Relaxed structures from a DFT study of an O vacancy near the interface of Si4O5N2 on Si(001)

They can include metastable forms and reference structures, such as a clean host or a free molecule. Learned potentials proposed many of the starting structures, and made any amorphous part.

A reaction's end (FH7N22O53Si154), relaxed in r2SCAN:
237
Lattice="11.5491 0 0 0 11.5491 0 -0.5436 -0.5228 28.8671" pbc="T T T"
O 10.907 7.29 0.157
O 0.399 11.35 0.304
O 3.306 11.324 0.329
Si 10.304 11.406 0.512
Si 9.295 3.838 0.563
O 5.149 6.024 0.591
Si 4.949 11.255 0.628
Si 2.195 3.561 0.669
Si 4.573 7.536 0.654
Si 5.189 3.282 0.826
Si 9.467 7.445 1.004
Si 2.274 7.586 1.017
Si 1.849 11.351 1.125
Si 9.567 1.786 1.81
O 5.563 8.072 1.834
Si 5.475 5.235 2.034
Si 1.8 5.527 2.031
Si 9.561 9.572 1.97
Si 5.491 1.458 2.135
Si 1.844 1.825 2.239
Si 9.388 5.51 2.224
Si 5.544 9.662 2.283
Si 1.825 9.421 2.38
Si 7.592 1.718 3.261
Si 11.36 1.856 3.412
Si 7.399 5.598 3.412
Si 11.411 5.556 3.43
Si 7.624 9.648 3.391
Si 3.659 5.56 3.509
Si 11.349 9.45 3.518
Si 3.706 1.721 3.633
Si 3.699 9.564 3.737
Si 7.508 3.646 4.732
Si 7.51 7.603 4.701
Si 7.595 -0.069 4.816
Si 11.369 7.494 4.816
Si 11.376 11.445 4.783
Si 3.712 3.683 4.915
Si 11.391 3.699 4.861
Si 3.712 7.512 4.873
Si 3.655 11.444 5.051
Si 9.42 7.528 6.133
Si 9.491 -0.109 6.188
Si 1.76 3.678 6.238
Si 5.658 3.668 6.214
Si 9.427 3.697 6.161
Si 1.752 7.531 6.189
Si 5.655 7.552 6.181
Si 5.672 11.423 6.219
Si 1.683 11.432 6.254
Si 5.666 5.622 7.548
Si 9.436 5.626 7.536
Si 1.73 9.473 7.537
Si 5.637 9.478 7.547
Si 9.463 9.476 7.503
Si 1.745 1.776 7.615
Si 5.644 1.762 7.591
Si 9.473 1.789 7.567
Si 1.763 5.625 7.578
Si 3.703 1.749 8.925
Si 7.557 1.755 8.938
Si 3.719 5.63 8.914
Si 7.552 5.627 8.943
Si 11.371 5.629 8.922
Si 3.675 9.495 8.871
Si 7.56 9.488 8.9
Si 11.375 9.483 8.898
Si -0.166 1.776 8.956
Si -0.153 -0.165 10.309
Si 3.696 -0.171 10.291
Si 7.551 -0.165 10.313
Si -0.154 3.693 10.289
Si 3.711 3.676 10.262
Si 7.546 3.678 10.267
Si -0.153 7.586 10.266
Si 3.688 7.594 10.251
Si 7.557 7.583 10.268
Si 9.458 3.64 11.61
Si 1.792 3.656 11.63
Si 5.63 3.687 11.626
Si 1.772 7.56 11.643
Si 9.484 7.605 11.62
Si 5.617 7.662 11.601
Si 1.79 -0.177 11.678
Si 5.608 -0.161 11.672
Si 9.477 -0.16 11.68
Si 9.507 5.612 12.829
Si 5.591 5.701 12.839
Si 1.783 5.59 12.95
Si 1.77 1.747 13.047
Si 5.611 1.767 13.022
Si 9.464 1.757 13.049
Si 1.827 9.458 13.073
Si 5.654 9.514 13.116
Si 9.469 9.488 13.072
Si 7.562 5.778 14.056
Si -0.19 5.431 14.231
Si 3.738 5.684 14.272
Si -0.163 1.689 14.423
Si 3.706 1.805 14.412
Si 7.522 1.752 14.407
Si -0.131 9.407 14.39
Si 3.741 9.461 14.514
Si 7.59 9.604 14.535
Si 7.413 3.889 15.341
Si -0.099 7.351 15.518
Si 7.611 7.527 15.632
Si 3.676 3.812 15.688
Si -0.196 -0.256 15.803
Si 3.746 -0.099 15.805
Si -0.229 3.599 15.8
Si 3.782 7.472 15.847
Si 7.619 -0.017 16.055
Si 9.152 3.87 16.828
Si 5.657 4.446 16.797
Si 5.816 6.795 16.936
Si 1.734 6.868 16.881
Si 9.574 7.053 16.858
Si 1.745 0.161 16.995
H 1.713 1.658 16.995
Si 1.771 4.339 16.988
Si 5.575 -0.032 17.317
Si 9.649 -0.084 17.469
N 9.492 5.411 17.532
O 8.317 2.766 17.809
O 1.396 7.852 18.165
O 5.349 10.12 18.216
N 5.641 1.354 18.438
O 2.147 3.623 18.438
O 6.046 3.957 18.355
O 9.412 10.19 18.445
O 6.293 6.968 18.501
N 9.863 7.642 18.479
O 10.18 1.038 18.552
Si 6.907 2.603 18.623
F 10.917 3.463 18.823
Si 9.869 6.03 19.096
Si 1.82 -0.054 19.328
Si 9.382 8.932 19.454
N 3.535 -0.092 19.613
H -0.209 3.886 19.572
Si 1.773 8.4 19.63
O 3.386 8.68 19.559
Si 4.406 9.949 19.553
Si 4.512 1.337 19.791
N 1.014 1.473 19.909
Si 1.901 3.007 19.918
Si 7.146 7.034 19.88
Si 10.824 1.313 20.03
N 7.791 8.643 20.028
N 1.146 9.997 20.011
O 7.385 2.312 20.134
N 8.503 5.913 20.136
N 3.431 2.545 20.582
O 1.01 4.307 20.617
O 1.248 7.142 20.606
Si 0.201 5.835 20.654
O 7.521 -0.31 20.817
O 10.35 9.035 20.805
O 5.388 9.694 20.812
O 10.604 -0.01 20.93
H 6.143 6.787 20.917
O 10.098 2.437 20.966
Si 6.992 9.728 21.071
Si -0.104 10.194 21.185
N 5.323 1.172 21.346
Si 7.007 1.175 21.252
Si 8.95 5.624 21.76
N 10.684 5.871 22.032
H 2.85 0.528 22.088
Si 3.831 1.615 22.077
Si 9.194 2.644 22.309
O 8.57 4.133 22.253
O 7.931 1.631 22.498
O 8.03 6.666 22.583
O 7.29 9.262 22.608
O 0.574 10.357 22.66
Si 7.189 7.815 23.331
O 5.601 7.435 23.373
O 3.911 2.053 23.647
O 10.114 2.456 23.612
H 1.247 4.748 23.729
Si 10.936 6.165 23.718
O 10.779 7.753 24.059
Si 1.002 10.886 24.159
H 7.053 4.383 24.341
N 0.839 5.468 24.308
O 3.2 8.098 24.346
O 2.506 -0.069 24.383
O 9.627 5.541 24.466
O 0.033 0.549 24.597
Si 4.679 7.52 24.7
Si 3.567 1.045 24.922
N 7.806 7.752 24.928
Si 10.479 1.663 24.963
N 0.858 9.488 25.13
N 7.088 4.956 25.172
Si 8.361 6.091 25.322
Si 10.886 8.756 25.338
O 4.909 0.285 25.419
O 4.578 6.035 25.385
O 9.768 9.915 25.431
O 9.212 0.923 25.648
Si 2.174 8.506 25.555
N 5.355 8.631 25.826
O 11.036 2.77 25.986
Si 1.332 5.549 25.965
Si 7.037 8.837 26.044
N 7.259 10.558 26.029
O 3.017 1.952 26.143
Si 5.714 5.151 26.173
O 1.794 7.076 26.223
Si 8.889 11.009 26.26
O 2.46 4.468 26.392
Si 5.922 -0.071 26.655
O 10.865 7.909 26.71
O 2.935 9.385 26.667
N 5.083 3.676 26.796
N 8.85 6.159 26.947
Si 3.39 3.291 27.019
N -0.012 5.253 27.006
Si 4.433 9.113 27.179
O 6.485 1.307 27.302
Si -0.398 3.613 27.353
O 6.277 6.04 27.421
Si 10.443 6.508 27.421
O 7.434 8.386 27.561
Si 6.068 2.758 27.93
N 5.086 10.55 27.88
O 9.215 10.979 27.851
Si 7.611 6.8 27.955
O 0.708 2.84 28.227
O 4.364 7.898 28.224
O 9.864 3.584 28.294
O 7.415 3.455 28.492
H 1.206 7.302 28.531
N 3.182 2.99 28.734

A reaction's end (FH7N22O53Si154), relaxed in r2SCAN:
237
Lattice="11.5491 0 0 0 11.5491 0 -0.5436 -0.5228 28.8671" pbc="T T T"
O 10.911 7.296 0.149
O 0.401 11.347 0.306
O 3.309 11.322 0.331
Si 10.306 11.403 0.51
Si 9.301 3.837 0.566
O 5.15 6.024 0.592
Si 4.952 11.254 0.625
Si 2.202 3.56 0.666
Si 4.573 7.536 0.652
Si 5.199 3.283 0.827
Si 9.472 7.444 1
Si 2.275 7.585 1.02
Si 1.851 11.35 1.126
Si 9.569 1.783 1.81
O 5.562 8.072 1.834
Si 5.479 5.236 2.035
Si 1.803 5.525 2.031
Si 9.564 9.57 1.97
Si 5.495 1.457 2.135
Si 1.847 1.825 2.237
Si 9.391 5.512 2.225
Si 5.545 9.662 2.283
Si 1.827 9.421 2.383
Si 7.594 1.717 3.262
Si 11.362 1.855 3.412
Si 7.401 5.601 3.413
Si 11.413 5.555 3.431
Si 7.626 9.647 3.391
Si 3.661 5.559 3.509
Si 11.351 9.449 3.52
Si 3.708 1.721 3.632
Si 3.702 9.564 3.738
Si 7.509 3.646 4.731
Si 7.511 7.604 4.703
Si 7.595 -0.069 4.817
Si 11.37 7.493 4.816
Si 11.377 11.445 4.784
Si 3.712 3.683 4.916
Si 11.391 3.698 4.861
Si 3.713 7.512 4.874
Si 3.656 11.444 5.052
Si 9.421 7.528 6.135
Si 9.491 -0.109 6.19
Si 1.761 3.678 6.239
Si 5.659 3.668 6.215
Si 9.427 3.697 6.161
Si 1.752 7.531 6.19
Si 5.655 7.552 6.183
Si 5.672 11.423 6.221
Si 1.683 11.432 6.255
Si 9.435 5.626 7.538
Si 1.729 9.474 7.538
Si 5.636 9.478 7.549
Si 9.463 9.476 7.504
Si 1.745 1.777 7.617
Si 5.644 1.763 7.593
Si 9.472 1.79 7.568
Si 1.763 5.625 7.579
Si 5.665 5.623 7.55
Si 3.703 1.75 8.927
Si 7.556 1.756 8.94
Si 3.717 5.63 8.916
Si 7.551 5.628 8.945
Si 11.37 5.63 8.923
Si 3.673 9.495 8.873
Si 7.559 9.488 8.902
Si 11.374 9.484 8.9
Si -0.167 1.776 8.957
Si -0.155 -0.165 10.31
Si 3.694 -0.171 10.293
Si 7.548 -0.164 10.314
Si -0.156 3.694 10.29
Si 3.709 3.677 10.265
Si 7.543 3.679 10.269
Si -0.155 7.586 10.268
Si 3.685 7.594 10.254
Si 7.555 7.583 10.272
Si 9.456 3.64 11.612
Si 1.789 3.656 11.632
Si 5.628 3.688 11.63
Si 1.767 7.561 11.648
Si 9.482 7.607 11.624
Si 5.613 7.666 11.604
Si 1.788 -0.179 11.679
Si 5.606 -0.161 11.675
Si 9.474 -0.162 11.68
Si 9.501 5.611 12.831
Si 5.585 5.704 12.841
Si 1.768 1.746 13.046
Si 5.606 1.766 13.024
Si 9.457 1.755 13.05
Si 1.782 5.589 12.955
Si 1.825 9.459 13.077
Si 5.653 9.516 13.122
Si 9.465 9.491 13.078
Si 7.556 5.788 14.057
Si -0.195 5.457 14.236
Si 3.736 5.688 14.279
Si -0.167 1.677 14.42
Si 7.517 1.742 14.411
Si 3.7 1.8 14.416
Si -0.134 9.416 14.394
Si 3.738 9.466 14.519
Si 7.589 9.605 14.544
Si 7.385 3.888 15.322
Si -0.105 7.366 15.531
Si 7.614 7.528 15.643
Si 3.673 3.81 15.687
Si -0.196 -0.253 15.814
Si 3.738 -0.098 15.814
Si -0.231 3.601 15.772
Si 3.785 7.478 15.852
Si 7.616 -0.019 16.07
Si 9.103 3.886 16.821
Si 5.647 4.451 16.803
Si 5.818 6.799 16.945
Si 1.734 6.895 16.887
Si 9.575 7.053 16.879
Si 1.74 0.171 17.011
H 1.711 1.669 16.993
Si 1.793 4.371 17.005
Si 5.566 -0.034 17.326
Si 9.652 -0.083 17.486
N 9.502 5.402 17.534
O 8.299 2.769 17.801
H 11.158 3.33 17.915
O 1.395 7.886 18.158
O 5.337 10.118 18.22
N 5.627 1.356 18.437
O 6.039 3.958 18.355
O 2.116 3.648 18.453
O 6.306 6.956 18.505
N 9.876 7.628 18.496
O 9.428 10.183 18.45
O 10.186 1.051 18.555
Si 6.892 2.599 18.626
F 10.966 3.469 18.849
Si 9.907 6.004 19.113
Si 1.812 -0.037 19.349
Si 9.391 8.924 19.464
N 3.529 -0.092 19.617
Si 1.759 8.401 19.643
O 3.375 8.681 19.572
Si 4.396 9.947 19.562
Si 4.497 1.343 19.796
N 1.011 1.493 19.921
Si 7.165 7.019 19.884
Si 10.826 1.339 20.046
Si 1.875 3.056 19.957
N 7.795 8.636 20.027
N 1.138 10.008 20.018
O 7.379 2.306 20.131
N 8.52 5.898 20.136
N 3.424 2.548 20.577
O 1.231 7.138 20.593
O 1.159 4.36 20.737
Si 0.232 5.768 20.652
O 7.514 -0.313 20.813
O 10.345 9.047 20.818
O 5.388 9.687 20.812
O 10.599 0.006 20.934
H 6.159 6.769 20.918
O 10.079 2.456 20.963
Si 6.993 9.722 21.069
Si -0.111 10.209 21.191
N 5.316 1.173 21.346
Si 7 1.171 21.253
Si 8.965 5.614 21.763
N 10.695 5.85 22.029
H 2.84 0.543 22.094
Si 3.824 1.628 22.076
Si 9.187 2.646 22.314
O 8.559 4.133 22.273
O 7.923 1.629 22.497
O 8.047 6.666 22.582
O 7.294 9.257 22.605
O 0.569 10.37 22.665
Si 7.199 7.809 23.328
O 5.61 7.43 23.372
O 10.109 2.44 23.611
H 1.477 5.074 23.644
O 3.915 2.056 23.65
Si 10.943 6.162 23.709
O 10.759 7.758 24.03
Si 1.006 10.885 24.165
H 7.062 4.381 24.336
N 0.839 5.47 24.321
O 3.203 8.081 24.347
O 2.509 -0.07 24.388
O 9.648 5.538 24.482
O 0.036 0.542 24.616
Si 4.686 7.512 24.697
Si 3.571 1.046 24.922
N 7.811 7.746 24.929
Si 10.477 1.657 24.965
N 0.862 9.473 25.122
N 7.098 4.949 25.171
Si 8.37 6.085 25.321
Si 10.884 8.748 25.316
O 4.913 0.286 25.42
O 4.588 6.024 25.378
O 9.771 9.91 25.428
Si 2.178 8.498 25.559
O 9.209 0.917 25.65
N 5.358 8.624 25.826
O 11.023 2.763 25.994
Si 1.342 5.553 25.972
Si 7.04 8.831 26.043
N 7.261 10.551 26.03
O 3.022 1.952 26.147
Si 5.723 5.143 26.169
O 1.825 7.073 26.252
Si 8.891 11.002 26.258
O 2.472 4.475 26.405
Si 5.926 -0.074 26.653
O 10.87 7.894 26.686
O 2.941 9.394 26.658
N 5.092 3.671 26.796
N 8.851 6.153 26.949
Si 3.397 3.29 27.02
N -0.01 5.251 26.997
Si 4.435 9.112 27.175
O 6.492 1.3 27.306
Si -0.393 3.611 27.351
O 6.279 6.035 27.42
Si 10.444 6.505 27.413
O 7.435 8.381 27.562
Si 6.078 2.754 27.928
N 5.09 10.548 27.88
O 9.217 10.97 27.851
Si 7.612 6.795 27.953
O 0.721 2.841 28.22
O 4.361 7.899 28.225
O 9.884 3.592 28.314
O 7.428 3.45 28.485
H 1.203 7.305 28.536
N 3.192 2.988 28.737

A reaction's end (FH7N22O53Si154), relaxed in r2SCAN:
237
Lattice="11.5491 0 0 0 11.5491 0 -0.5436 -0.5228 28.8671" pbc="T T T"
O 10.914 7.277 0.139
O 0.399 11.349 0.307
O 3.307 11.324 0.327
Si 10.305 11.407 0.51
Si 9.299 3.838 0.555
O 5.167 6.027 0.594
Si 4.95 11.254 0.626
Si 2.203 3.567 0.661
Si 4.581 7.534 0.657
Si 5.193 3.29 0.813
Si 9.474 7.435 0.986
Si 2.278 7.587 1.006
Si 1.85 11.352 1.125
Si 9.561 1.786 1.806
O 5.545 8.069 1.857
Si 5.477 5.233 2.037
Si 1.798 5.53 2.026
Si 9.556 9.565 1.958
Si 5.484 1.464 2.128
Si 1.843 1.829 2.234
Si 9.383 5.509 2.219
Si 5.535 9.664 2.292
Si 1.822 9.419 2.377
Si 7.583 1.72 3.26
Si 11.354 1.858 3.408
Si 7.396 5.599 3.415
Si 11.403 5.555 3.426
Si 7.62 9.646 3.39
Si 3.654 5.56 3.507
Si 11.341 9.448 3.514
Si 3.7 1.723 3.633
Si 3.688 9.566 3.744
Si 7.495 3.645 4.736
Si 7.497 7.604 4.705
Si 7.581 -0.069 4.816
Si 11.352 7.492 4.813
Si 11.36 11.445 4.781
Si 3.698 3.685 4.918
Si 11.375 3.699 4.859
Si 3.698 7.511 4.876
Si 3.639 11.448 5.056
Si 9.404 7.528 6.139
Si 9.474 -0.108 6.193
Si 1.742 3.679 6.238
Si 5.642 3.668 6.22
Si 9.412 3.696 6.166
Si 1.732 7.527 6.187
Si 5.639 7.551 6.187
Si 5.657 11.424 6.225
Si 1.662 11.434 6.256
Si 9.413 5.625 7.545
Si 1.7 9.469 7.532
Si 9.438 9.475 7.511
Si 1.717 1.78 7.618
Si 5.622 1.764 7.601
Si 9.448 1.79 7.576
Si 1.74 5.623 7.582
Si 5.645 5.622 7.557
Si 5.613 9.477 7.553
Si 3.672 1.75 8.929
Si 3.692 5.627 8.92
Si 11.348 5.629 8.93
Si 3.638 9.488 8.867
Si 7.532 9.486 8.913
Si 11.351 9.481 8.905
Si 7.532 1.758 8.955
Si 11.357 1.778 8.966
Si 7.528 5.627 8.956
Si -0.184 -0.166 10.315
Si 3.641 -0.179 10.281
Si 7.515 -0.167 10.327
Si -0.184 3.696 10.303
Si 3.681 3.675 10.273
Si 7.517 3.683 10.29
Si -0.182 7.584 10.277
Si 3.652 7.592 10.255
Si 7.524 7.58 10.288
Si 1.761 3.659 11.644
Si 5.594 3.683 11.648
Si 9.432 3.652 11.635
Si 9.455 7.607 11.638
Si 5.571 7.654 11.613
Si 1.75 -0.178 11.695
Si 5.544 -0.177 11.655
Si 9.45 -0.163 11.689
Si 1.74 7.558 11.658
Si 9.474 5.624 12.866
Si 5.533 5.7 12.868
Si 5.543 1.734 13.011
Si 1.747 5.589 12.97
Si 1.735 1.753 13.064
Si 9.434 1.756 13.057
Si 1.787 9.454 13.092
Si 5.598 9.515 13.115
Si 9.441 9.489 13.091
Si 7.511 5.787 14.072
Si -0.215 5.457 14.273
Si 3.679 5.675 14.322
Si -0.195 1.707 14.445
Si 7.462 1.677 14.366
Si 3.662 1.812 14.444
Si -0.163 9.408 14.426
Si 3.698 9.459 14.537
Si 7.537 9.618 14.519
Si 7.263 3.817 15.227
Si -0.12 7.363 15.596
Si 7.531 7.569 15.632
Si -0.182 -0.236 15.817
Si 3.728 -0.098 15.826
Si -0.282 3.616 15.833
Si 3.597 3.808 15.763
Si 3.713 7.475 15.887
Si 7.628 -0.044 16.074
Si 9.006 3.789 16.663
Si 5.619 4.457 16.798
Si 9.48 7.039 16.819
Si 1.745 0.174 17.044
Si 5.755 6.819 16.962
Si 1.692 6.876 17.002
H 1.725 1.673 17.053
Si 1.682 4.365 17.083
Si 5.583 -0.022 17.307
N 9.069 5.384 17.301
Si 9.7 -0.152 17.502
O 8.284 2.705 17.735
O 5.395 10.135 18.212
O 6.065 3.969 18.336
N 5.641 1.365 18.427
O 1.429 7.779 18.357
O 9.623 10.022 18.386
O 6.182 7.032 18.539
N 9.775 7.385 18.528
O 10.185 1.002 18.591
Si 6.902 2.598 18.599
O 1.928 3.699 18.569
Si 9.355 5.749 18.913
Si 1.852 -0.052 19.382
F 10.217 4.482 19.413
H 0.201 5.942 19.431
Si 9.454 8.794 19.445
N 3.572 -0.085 19.612
O 3.495 8.69 19.58
Si 4.474 9.979 19.562
Si 4.53 1.349 19.791
Si 1.904 8.387 19.78
Si 7.02 7.135 19.926
N 1.018 1.471 19.977
N 7.833 8.675 20.015
Si 10.844 1.246 20.078
O 7.408 2.347 20.107
Si 1.882 3.041 20.057
N 1.239 9.989 20.086
N 8.232 5.882 20.154
N 3.456 2.532 20.581
O 7.602 -0.253 20.803
Si 0.571 5.828 20.828
O 10.447 8.929 20.769
O 5.47 9.767 20.817
O 10.607 -0.1 20.932
O 1.537 7.216 20.908
O 10.123 2.386 20.965
O 1.301 4.315 20.991
H 6.017 7.038 20.984
Si 7.076 9.788 21.067
Si 7.046 1.219 21.238
Si -0.063 10.13 21.2
N 5.366 1.187 21.335
Si 8.972 5.656 21.699
N 10.733 5.926 21.935
H 2.912 0.512 22.093
Si 3.875 1.616 22.077
O 8.655 4.164 22.222
Si 9.236 2.665 22.301
O 7.944 1.69 22.495
O 8.1 6.724 22.553
O 7.366 9.308 22.602
O 0.572 10.327 22.687
Si 7.242 7.854 23.315
O 5.65 7.484 23.362
O 3.945 2.049 23.65
O 10.145 2.463 23.608
Si 10.946 6.195 23.649
H 1.175 4.687 23.707
O 10.806 7.776 24.031
Si 1.019 10.88 24.168
H 7.067 4.396 24.303
N 0.839 5.472 24.252
O 3.232 8.116 24.335
O 2.522 -0.071 24.378
O 9.644 5.567 24.412
O 0.051 0.547 24.597
Si 4.712 7.536 24.681
Si 3.587 1.038 24.918
N 7.84 7.766 24.918
Si 10.496 1.66 24.957
N 7.108 4.962 25.14
N 0.88 9.489 25.148
O 4.605 6.041 25.347
Si 8.384 6.096 25.291
Si 10.905 8.757 25.328
O 4.923 0.27 25.416
O 9.79 9.918 25.43
Si 2.197 8.499 25.546
O 9.223 0.924 25.633
N 5.38 8.628 25.829
Si 1.332 5.539 25.915
O 11.046 2.763 25.986
Si 7.062 8.838 26.04
N 7.276 10.558 26.03
O 3.036 1.942 26.142
Si 5.732 5.152 26.141
O 1.802 7.061 26.181
O 2.462 4.456 26.342
Si 8.905 11.012 26.254
Si 5.934 -0.076 26.655
O 10.876 7.898 26.691
O 2.955 9.357 26.677
N 5.093 3.683 26.776
N 8.867 6.146 26.919
Si 3.397 3.296 26.997
N 0.003 5.245 26.981
Si 4.457 9.102 27.181
O 6.488 1.308 27.297
Si -0.388 3.612 27.347
O 6.291 6.036 27.395
Si 10.456 6.498 27.4
O 7.463 8.377 27.552
O 9.226 10.991 27.846
Si 6.074 2.765 27.915
Si 7.628 6.786 27.931
N 5.099 10.546 27.883
O 0.715 2.836 28.222
O 4.401 7.893 28.235
O 9.879 3.593 28.298
O 7.425 3.457 28.474
H 1.213 7.302 28.517
N 3.188 3.009 28.718

A reaction's end (FH7N22O53Si154), relaxed in HSE06:
237
Lattice="11.5491 0 0 0 11.5491 0 -0.5436 -0.5228 28.8671" pbc="T T T"
O 10.912 7.285 0.145
O 0.395 11.349 0.332
O 3.303 11.317 0.349
Si 10.304 11.402 0.532
Si 9.302 3.825 0.57
O 5.152 6.032 0.613
Si 4.945 11.251 0.632
Si 2.201 3.567 0.675
Si 4.574 7.54 0.677
Si 5.182 3.291 0.831
Si 9.478 7.441 0.994
Si 2.277 7.582 1.046
Si 1.848 11.35 1.142
Si 9.574 1.782 1.828
O 5.561 8.075 1.857
Si 5.474 5.238 2.049
Si 9.568 9.563 1.981
Si 5.488 1.461 2.137
Si 1.809 5.522 2.054
Si 1.852 1.828 2.247
Si 9.395 5.509 2.224
Si 5.543 9.666 2.297
Si 1.826 9.421 2.399
Si 7.591 1.717 3.266
Si 11.367 1.857 3.423
Si 7.405 5.597 3.418
Si 11.413 5.553 3.44
Si 7.628 9.646 3.398
Si 3.663 5.561 3.526
Si 11.35 9.447 3.534
Si 3.711 1.722 3.642
Si 3.701 9.567 3.751
Si 7.511 3.644 4.737
Si 7.513 7.602 4.707
Si 7.597 -0.069 4.821
Si 11.371 7.49 4.825
Si 11.379 11.446 4.791
Si 3.717 3.683 4.926
Si 11.393 3.698 4.871
Si 3.714 7.514 4.885
Si 3.657 11.447 5.062
Si 9.421 7.527 6.14
Si 9.493 -0.107 6.194
Si 1.764 3.679 6.245
Si 5.663 3.668 6.222
Si 9.428 3.696 6.167
Si 1.753 7.531 6.197
Si 5.659 7.552 6.189
Si 5.676 11.423 6.225
Si 1.683 11.433 6.261
Si 9.436 5.625 7.541
Si 1.731 9.474 7.542
Si 9.464 9.476 7.506
Si 1.746 1.777 7.621
Si 5.647 1.763 7.597
Si 9.474 1.789 7.572
Si 1.765 5.625 7.584
Si 5.668 5.623 7.554
Si 5.64 9.478 7.552
Si 3.705 1.75 8.928
Si 7.559 1.755 8.943
Si 3.72 5.631 8.918
Si 7.553 5.629 8.948
Si 11.371 5.63 8.925
Si 3.675 9.496 8.873
Si 7.562 9.489 8.904
Si 11.376 9.485 8.901
Si -0.165 1.776 8.959
Si -0.153 -0.165 10.311
Si 3.697 -0.171 10.293
Si 7.552 -0.165 10.315
Si -0.153 3.695 10.29
Si 3.712 3.677 10.264
Si 7.546 3.679 10.268
Si -0.153 7.588 10.267
Si 3.687 7.596 10.253
Si 7.558 7.585 10.272
Si 9.459 3.64 11.609
Si 1.792 3.658 11.629
Si 5.631 3.686 11.626
Si 1.769 7.563 11.645
Si 9.485 7.611 11.622
Si 5.615 7.668 11.601
Si 1.79 -0.178 11.678
Si 5.609 -0.162 11.674
Si 9.477 -0.161 11.68
Si 9.506 5.614 12.824
Si 5.588 5.703 12.831
Si 1.786 5.592 12.949
Si 1.771 1.749 13.041
Si 5.611 1.766 13.02
Si 9.461 1.758 13.046
Si 1.826 9.46 13.075
Si 5.656 9.515 13.12
Si 9.467 9.492 13.076
Si 7.559 5.789 14.043
Si -0.191 5.463 14.228
Si 3.741 5.687 14.27
Si -0.164 1.684 14.413
Si 7.521 1.743 14.406
Si 3.703 1.801 14.408
Si -0.133 9.419 14.392
Si 3.74 9.464 14.513
Si 7.591 9.606 14.541
Si 7.39 3.892 15.312
Si -0.102 7.367 15.528
Si 7.619 7.522 15.629
Si 3.675 3.811 15.676
Si -0.196 -0.245 15.806
Si 3.736 -0.096 15.804
Si -0.232 3.611 15.76
Si 3.795 7.473 15.84
Si 7.614 -0.017 16.064
Si 9.104 3.891 16.814
Si 5.649 4.453 16.787
Si 5.828 6.797 16.936
Si 1.744 6.889 16.872
Si 9.576 7.046 16.872
Si 1.74 0.189 16.998
H 1.712 1.688 16.962
Si 1.793 4.373 16.99
Si 5.559 -0.026 17.319
Si 9.653 -0.078 17.478
N 9.506 5.402 17.536
O 8.289 2.767 17.777
H 11.171 3.346 17.94
O 1.42 7.869 18.151
O 5.33 10.13 18.211
O 6.035 3.954 18.334
N 5.618 1.363 18.424
O 2.102 3.66 18.444
O 9.432 10.181 18.429
O 6.323 6.96 18.491
N 9.87 7.63 18.484
O 10.184 1.047 18.555
Si 6.887 2.599 18.608
F 10.949 3.475 18.856
Si 9.906 6.013 19.112
Si 1.814 -0.028 19.336
Si 9.395 8.93 19.451
N 3.528 -0.082 19.606
Si 1.77 8.401 19.632
O 3.382 8.69 19.571
Si 4.396 9.959 19.555
Si 4.493 1.352 19.783
N 1.011 1.5 19.908
Si 1.87 3.066 19.947
Si 7.174 7.033 19.875
Si 10.83 1.334 20.043
N 7.801 8.65 20.02
N 1.148 10.011 20
O 7.378 2.301 20.109
N 8.524 5.915 20.137
N 3.419 2.552 20.566
Si 0.233 5.78 20.65
O 1.234 7.145 20.583
O 1.157 4.37 20.728
O 7.511 -0.307 20.827
O 10.358 9.052 20.794
O 5.391 9.699 20.8
O 10.618 0.001 20.926
H 6.16 6.788 20.905
O 10.083 2.436 20.974
Si 6.992 9.727 21.066
Si 6.994 1.181 21.24
Si -0.095 10.205 21.177
N 5.312 1.188 21.327
Si 8.968 5.625 21.762
N 10.697 5.87 22.027
H 2.842 0.542 22.081
Si 3.822 1.632 22.062
Si 9.185 2.644 22.315
O 8.579 4.138 22.259
O 7.906 1.65 22.485
O 8.034 6.661 22.581
O 7.282 9.249 22.597
O 0.582 10.36 22.652
Si 7.186 7.806 23.325
O 5.599 7.432 23.376
O 3.92 2.048 23.638
O 10.085 2.427 23.625
H 1.456 5.059 23.641
Si 10.938 6.169 23.71
O 10.757 7.76 24.046
Si 1.005 10.879 24.154
H 7.065 4.375 24.348
N 0.83 5.469 24.319
O 2.499 -0.058 24.379
O 3.203 8.073 24.357
O 9.637 5.547 24.469
O 0.021 0.525 24.598
Si 4.686 7.509 24.706
Si 3.572 1.047 24.913
N 7.796 7.748 24.926
Si 10.473 1.64 24.97
N 0.865 9.471 25.118
N 7.1 4.95 25.176
Si 8.365 6.093 25.315
Si 10.889 8.746 25.331
O 4.903 0.275 25.419
O 4.598 6.024 25.387
O 9.768 9.895 25.465
Si 2.175 8.487 25.563
O 9.215 0.9 25.668
N 5.351 8.621 25.837
O 11.033 2.737 26.001
Si 1.333 5.543 25.967
Si 7.032 8.83 26.047
N 7.255 10.55 26.045
O 3.037 1.959 26.136
Si 5.731 5.144 26.177
O 1.816 7.062 26.247
Si 8.887 10.993 26.283
O 2.466 4.469 26.397
Si 5.911 -0.08 26.657
O 10.89 7.886 26.694
O 2.934 9.372 26.669
N 5.092 3.676 26.806
N 8.856 6.164 26.938
Si 3.397 3.294 27.017
N -0.018 5.237 26.991
Si 4.429 9.105 27.188
O 6.463 1.297 27.309
Si -0.403 3.599 27.351
O 6.29 6.028 27.43
Si 10.448 6.499 27.41
O 7.433 8.377 27.56
Si 6.065 2.75 27.938
Si 7.621 6.796 27.948
N 5.077 10.544 27.886
O 9.209 10.969 27.876
O 0.702 2.85 28.247
O 9.861 3.576 28.294
O 4.359 7.906 28.251
O 7.415 3.421 28.515
H 1.211 7.283 28.557
N 3.182 2.997 28.734
